formula; system; functional; remark; molecular adsorption energy (negative if bound) [eV]
amorphous Si3N4 with 4.3 NH2 and 4.3 NH per nm²; "bis(ethylcyclopentadienyl)ruthenium adsorbed on a full inhibitor layer of methanesulfonic acid (bound by MeSO3H + NH2* → CH3SO3* + NH3; 3.4 per nm²), less one molecule per cell,, 1.16 nm² cell"; rev-vdW-DF2//r2SCAN+rVV10; "not checked against measurements; one patch of a glass that a learned potential made; the slab has a lower form"; -0.78
amorphous Al2O3 with 7.2 OH/nm²; "tricarbonyl(cycloheptatriene)molybdenum adsorbed on a full inhibitor layer of ethanol (bound by EtOH + OH* → C2H5O* + H2O; 5.4 per nm²), slab cell with a surface area of 1.11 nm²"; optB88-vdW//r2SCAN+rVV10; "not checked against measurements; one patch of a glass that a learned potential made; the slab has a lower form"; -0.86
amorphous SiO2 with 4.1 OH/nm²; CF3COOH adsorbed, slab cell with a surface area of 1.45 nm²; rev-vdW-DF2//r2SCAN+rVV10; "not checked against measurements; one patch of a glass that a learned potential made; the slab has a lower form"; -0.92
clean W(110) surface; "tetrakis(ethylmethylamido)hafnium adsorbed on a full inhibitor layer of butanethiol (bound by BuSH → C4H9* + S* + ½ H2; 2.7 per nm²), less one molecule per cell,, slab cell with a surface area of 1.48 nm²"; rev-vdW-DF2//r2SCAN+rVV10; not checked against measurements; -1.06
clean Ru(0001) surface; "methoxo(methyl)bis(methylcyclopentadienyl)hafnium adsorbed on a full inhibitor layer of butanethiol (bound by BuSH → C4H9S* + ½ H2; 5.7 per nm²), less one molecule per cell,, slab cell with a surface area of 1.57 nm²"; optB88-vdW//r2SCAN+rVV10; not checked against measurements; -1.01
bare C54-TiSi2(001); "tricarbonyl(trimethylenemethane)ruthenium adsorbed on a full inhibitor layer of butylphosphonic acid (bound by BuPO3H2 → PC4H10O3* + H*; 3.8 per nm²), less one molecule per cell,, 1.57 nm² cell"; rev-vdW-DF2//r2SCAN+rVV10; "not checked against measurements; the slab has a lower form"; -0.65
disordered RuO2 layer on Ru(0001), with 3.8 OH per nm² (a model of ruthenium's native oxide); RuO4 adsorbed, 1.57 nm² cell; r2SCAN+rVV10; "not checked against measurements; a structure isn't fully relaxed; includes a rearrangement of the surface; its electronic state is in doubt; one patch of a glass that a learned potential made"; -2.51
amorphous TiO2 with 4.1 OH per nm²; "MoO2Cl2 adsorbed on a full inhibitor layer of acetic acid (bound by AcOH + OH* → C2H3O2* + H2O; 4.1 per nm²), less one molecule per cell,, 1.46 nm² cell"; HSE06-D3(BJ)//r2SCAN+rVV10; "not checked against measurements; one patch of a glass that a learned potential made"; -1.19
amorphous Ta2O5 with 4.7 OH/nm²; trimethoxy(propyl)silane adsorbed, slab cell with a surface area of 1.27 nm²; optB88-vdW//r2SCAN+rVV10; "not checked against measurements; one patch of a glass that a learned potential made; the slab has a lower form"; -1.71
clean TiN(100) surface; "H2O adsorbed on a full inhibitor layer of ethanol (bound by EtOH → C2H5O* + ½ H2; 6.7 per nm²), slab cell with a surface area of 1.78 nm²"; optB88-vdW//r2SCAN+rVV10; "r2SCAN+rVV10 missed its lab check on layers' densities and losses; the reference surface relaxed to a lower form"; -0.93
hydroxylated wurtzite ZnO(0001) (5.6 bridging OH/nm²); MoO2Cl2 adsorbed, slab cell with a surface area of 1.08 nm²; r2SCAN+rVV10; "not checked against measurements; includes a rearrangement of the surface; the polar slab has an unscreened field"; -3.62
bare Cu(111); triethylaluminium adsorbed, 0.88 nm² cell; rev-vdW-DF2//r2SCAN+rVV10; "this method missed its lab check on desorption; crowded by its periodic images"; -1.02